Simulation summary

Q: What does r²SCAN-D4/SMD//B3LYP-D4 give for Ta–N bond cleavage in TaO(OH)2-NHTaO(OH)2 (a cluster model of an oxidized tantalum nitride surface) by H3PO4 in aqueous solution (3 further explicit waters, etchant at 1 mol/L, a path on which the metal first binds the new group) (remark: this method missed its lab check; the change with temperature is unreliable; another path, with a much lower barrier, may be taken instead; rough, as its top isn't a saddle; the metal has fewer neighbors than in many solids, so may react far more easily than its film; the metal may hold too few waters; ωB97M-V's barriers on metals are below measured ones; forms with a further bridge, which can be much lower, were left out)?
A: The log10 of the Eyring rate per bond in s⁻¹ (80 °C, 1 mol/L of etchant) is 7.1 and the log10 of the Eyring rate per bond in s⁻¹ (160 °C, 1 mol/L of etchant) is 8.4.

Task: estimate the ωB97M-V/C-PCM//B3LYP-D4 result for Ge-Si bond oxidation by H2O2 + HCl in water (SiGe, cluster model GeH3-SiH3) (3 further explicit waters, etchant at 1 mol/L, its parts already together, one-step oxidation) (remark: this method missed its lab check; the change with temperature is unreliable; ωB97M-V's barriers for Ge and SiGe are far above those from measured etch rates).
Answer: log10 of the Eyring rate per bond in s⁻¹ (80 °C, 1 mol/L of preassociated etchant) -9.7

Q: What does LC-ωPBE-D3(BJ)/SMD//B3LYP-D4 give for Si–N bond cleavage by F⁻ in the silicon nitride cluster model SiF3-N(SiH3)2 in aqueous solution (6 further explicit waters, etchant at 1 mol/L, associative path) (remark: this method missed its lab check; the change with temperature is unreliable; ωB97M-V's Si-N barriers are far below those from measured etch rates)?
A: The log10 of the Eyring rate per bond in s⁻¹ (80 °C, 1 mol/L of etchant) is 7.0.

Task: estimate the PBE0-D3(BJ)/SMD//B3LYP-D4 result for scission of the Hf–O linkage in Hf(OH)3–OAl(OH)2(H2O) (cluster representing doped or mixed HfO2) by the OH⁻ anion in water (3 further explicit waters, etchant at 1 mol/L, hydrolysis) (remark: this method missed its lab check; the change with temperature is unreliable; the metal has fewer neighbors than in many solids, so may react far more easily than its film; the metal may hold too few waters; ωB97M-V's barriers on metals are below measured ones; forms with a further bridge, which can be much lower, were left out).
Answer: log10 of the Eyring rate per bond in s⁻¹ (80 °C, 1 mol/L of etchant) 5.8